First-principles data

Formula & System & Functional & Remark & Result \\
\hline
interstitial H atom just below the stepped (321) surface of molybdenum & 8 H adatoms per cell (14.4 nm⁻²), the most weakly bound one moved to its preferred subsurface site no deeper than 2.15 Å while the rest remain adsorbed & rev-vdW-DF2 & this method missed its lab check on pure metals & relative energy vs. surface H 0.84 eV \\
GeO$_{2}$ in the amorphous state & reaction Ge-O + HF → Ge-F + H-O of one molecule with one Ge-O bond, for one 1.73 Å Ge–O bond chosen for its low-energy transition state, attacked Ge coordinated by 4 O, leaving O by 2 Ge, Ge–O–Ge angle 130° & rev-vdW-DF2 on r²SCAN+rVV10 geometries & the same calculation in r2SCAN+rVV10 missed its lab check on reaction energies; a learned potential made the glass; other bonds change too; the attacked bond doesn't fully break & E(product) − E(empty glass) − E(free molecule) -0.27 eV \\